First-principles data

According to r²SCAN, a neutral vacant oxygen site (site 1 of 2) in In2MgGeO6 [R3, no. 146] (cell size N_atoms = 40) has a mean outward shift of the defect site's first shell of neighbours of -0.037 Å and a largest shift of a host atom of 0.428 Å.
At the r²SCAN level, a neutral Zn vacancy (site 2 of 4) in SrCa3Zn8 [P3m1] (36-atom cell) shows a mean outward shift of the defect site's first shell of neighbours of 0.049 Å and a largest shift of a host atom of 0.146 Å.